Q: What does DFT-HSE06 give for the (100) surface of Nb3Ge2 [P4/mbm] (13.6 Å film)?
A: The density of states within about 0.2 eV of the Fermi level is 0.375 states/eV per atom.

Task: estimate the HSEsol+SOC result for a (100) slab of NSb2Sr4 (with a thickness of about 10 Å, orientation given in the ordered crystal's own axes).
Answer: density of states within about 0.2 eV of the Fermi level 0.709 states/eV per atom

Task: estimate the TM result for the (1 1 0) face of AuCaPtSr [F-43m] (film thickness 5.1 Å) (remark: doubtful).
Answer: density of states within about 0.2 eV of the Fermi level 0.436 states/eV per atom

Task: estimate the r²SCAN+SOC result for the (0001) surface of IrPd3As8 [R-3] (10.4 Å film).
Answer: density of states within about 0.2 eV of the Fermi level 0.470 states/eV per atom

Task: estimate the DFT-PBEsol result for the (1 0 0) face of Ag2Ca3 [P4/mbm] (film thickness 4.0 Å) (remark: doubtful).
Answer: density of states within about 0.2 eV of the Fermi level 0.924 states/eV per atom

Q: What does DFT-r2SCAN give for a (100) slab of Rh8Ru (approx. thickness: 8 Å, orientation: {110} (parent cubic basis), substitution: Ni for outermost Rh) (remark: doubtful)?
A: The density of states within about 0.2 eV of the Fermi level is 1.187 states/eV per atom.

Task: estimate the r²SCAN+SOC result for the (10-10) surface of V2GaC [P63/mmc] (7.5 Å film).
Answer: density of states within about 0.2 eV of the Fermi level 0.765 states/eV per atom

Task: estimate the DFT-PBEsol result for CMn6N2 [P-31m].
Answer: density of states within about 0.2 eV of the Fermi level 0.815 states/eV per atom, spin polarisation near the Fermi level 11.49 %, shear modulus (Hill average) 109.7 GPa, Young's modulus (Hill average) 286.9 GPa, elastic constant C11 370.6 GPa and elastic constant C12 177.0 GPa

Task: estimate the DFT (LDA) result for MoNNb [P4/nmm].
Answer: density of states within about 0.2 eV of the Fermi level 0.310 states/eV per atom

Task: estimate the r²SCAN+SOC result for the (1 0 0) face of GaNTi3 [P4/mbm] (film thickness 5.7 Å).
Answer: density of states within about 0.2 eV of the Fermi level 1.026 states/eV per atom

Task: estimate the PBEsol+SOC result for the (1 0 0) face of Co3Mn4Rh [I4/mmm] (film thickness 4.0 Å).
Answer: density of states within about 0.2 eV of the Fermi level 1.206 states/eV per atom, largest spin moment on one atom 3.863 μB and largest orbital moment on one atom, in size 0.141 μB

Task: estimate the HSE12s result for the (110) surface of Mg4La5Al [P4/mmm] (5.5 Å film).
Answer: density of states within about 0.2 eV of the Fermi level 1.195 states/eV per atom

Task: estimate the DFT-r2SCAN result for a (001) slab of AuIn (thickness ≈ 13 Å) (remark: doubtful).
Answer: density of states within about 0.2 eV of the Fermi level 0.347 states/eV per atom

Task: estimate the rMS-RPBEl result for the (0 0 1) face of Al6AuPd5 [P2/m] (film thickness 19.5 Å).
Answer: density of states within about 0.2 eV of the Fermi level 0.314 states/eV per atom

Task: estimate the vdW-DF3-opt1 result for the (001) surface of V2Mo5 [C2/m] (13.6 Å film).
Answer: density of states within about 0.2 eV of the Fermi level 0.715 states/eV per atom

Task: estimate the EV93 result for the (1 0 1) face of Rh2Ta [I41/amd] (film thickness 7.6 Å).
Answer: density of states within about 0.2 eV of the Fermi level 0.731 states/eV per atom